Q: What does r2SCAN meta-GGA give for GdV2O4 (space group Pnma)?
A: The calculated density is 7.02 g/cm^3, the energy above the lowest-energy combination of other phases is 44 meV atom⁻¹ and the cohesive energy is 6.46 eV atom⁻¹.